Computed values

DFT (PBEsol) run on Cu6TaVTe8 [P-4m2] finished: electron band mass = 1.10 m_0
BLYP+D3 run on CaS4Sr [P4/nbm, tetragonal] finished: electron band mass = 0.53 m_0
HSE06+D3(BJ) run on C10H4N2S2 [P21/c, monoclinic] finished: electron band mass = 2.27 m_0
TASK run on MoO6W, 2D sheet, -0.8% in-plane biaxial strain finished: electron band mass = 0.52 m_0
r2SCAN meta-GGA run on Cd2MgTe7Zn4 [R3m, rhombohedral], ε_biax = -0.75% in the (0001) plane finished: electron band mass = 0.12 m_0
PBEsol+D3 run on C26H12Se8 [P-1], on the lattice of C26H12S8 finished: electron band mass = 3.21 m_0
DFT-LDA run on Cd4MgTe8Zn3 [P3m1, trigonal] finished: electron band mass = 0.06 m_0
r2SCAN+D3(BJ) run on C2H10N2OSe3W [P21/c, monoclinic] finished: electron band mass = 2.58 m_0